Simulation summary

hexagonal Ta$_4$SbC$_2$As in No. 187
functional: LDA
formation energy: -0.5 eV/atom

triclinic PtSe$_6$Br$_2$ in No. 2
functional: PBEsol
remark: doubtful: it includes the strain energy of another functional's geometry
formation energy: -0.1 eV/atom